DFT results

MgHg2S2Se (space group #36) by PET-OMat-S (machine-learned potential) => compression modulus 48 GPa
CoCl3 (space group C2/m) by rev-vdW-DF2 => compression modulus 30 GPa
Y2C3N6 (space group #12) by PET-OMat-S (machine-learned potential) => compression modulus 98 GPa
Pt4Cd3Al (space group #139) by r²SCAN (remark: doubtful) => compression modulus 169 GPa
RbAuF6 (space group #148) by SevenNet-0 (machine-learned potential) => compression modulus 12 GPa
Co4MnVS8 (space group #160) by PET-OMat-S (machine-learned potential) => compression modulus 94 GPa
Zr3NbMg2C2 (space group #156) by HSE => compression modulus 103 GPa
CsBaI3 (space group #63) by MACE-MPA-0 (machine-learned potential) => compression modulus 11 GPa